Computed values

- TaW7 (C2/m), -1.6% uniaxial strain along [100]: DFT-r2SCAN near-Fermi-level density of states (DOS, window half-width ≈ 0.2 eV) 0.342 states/eV per atom, elastic strain energy 4.863 meV per atom, uniaxial stress (+ tensile, − compressive) -6.047 GPa
- Fe2YO (Imma), -1.5% uniaxial strain along [010]: mBEEF (remark: doubtful: the cells may be in different spin or electronic states, so their differences needn't come from the stated change) near-Fermi-level density of states (DOS, window half-width ≈ 0.2 eV) 0.616 states/eV per atom, spin polarization P close to the Fermi level 13.50 %, largest local spin magnetic moment μ_spin 2.046 μB